Calculated properties

Formula & Functional & Length of the first reactant's rhodium–chlorine bond undergoing reaction [Å] & Mayer bond index for the Rh-Cl bond that reacts in the first reactant & Hirshfeld charge q_Rh in reactant 1 [e] & Bond distance d(H–P) (reactant 2, reacting bond) [Å] & Mayer bond order of the reacting H-P bond in the second reactant \\
\hline
protolytic elimination of HCl from RhCl(CO)2 + PH3 to form Rh(PH2)(CO)2 in the gas phase & ωB97X-D3(BJ) & 2.24 & 0.84 & 0.27 & 1.42 & 0.98 \\